Computed values

Formula; Symmetry; System; Theory; Average Poisson strain [%]
Ba3NiO4; R-3c; +2% uniaxial strain along [0001]; r²SCAN; -0.487
Ga2In2N3As; P3m1; -1.6% strain applied along the [0001] axis; r²SCAN; 0.447
Sn3Ge2SiN8; R3m; +1% uniaxial strain along [1-100]; HSE06; -0.208
InAg2CuBa; I4mm; +3% strain applied along the [001] axis; r²SCAN; -1.166
LiNi5P; P4/mmm; +1.5% strain applied along the [110] axis; r²SCAN; -0.466
Al5In2As4Sb3; R3m; -0.75% strain applied along the [0001] axis; r²SCAN; 0.167
Mo5Ge3; I4/mcm; -2.25% uniaxial strain along [110]; r²SCAN; 0.682
LaCuGa3; I4mm; -1% uniaxial strain along [110]; r²SCAN; 0.261